DFT results

crystal  symmetry  system  theory  remark  a_iso(¹¹⁹Sn) [MHz]  anisotropic ¹¹⁹Sn hyperfine coupling constant b (A∥ = a + 2b) [MHz]
rutile SnO2  -  N_O, charge +3, spin 1, about C1 symmetry, nucleus: Sn with 6 O at 1.98 to 2.31 Å, 2.99 Å from the atom with the most spin  PBEsol on HSE06 geometries  this charge is never the stable one; the isotropic part lacks core polarization  -132  -10.5
diamond cubic Si  Fd-3m  (N_Si + Sn_Si) complex, charge 0, spin 1/2, about C3v symmetry, nucleus: Sn with 3 Si at 2.54 Å and 1 N at 2.84 Å, part of the defect and with the most spin  PBEsol on HSE06 geometries  the isotropic part lacks core polarization  -1498  -237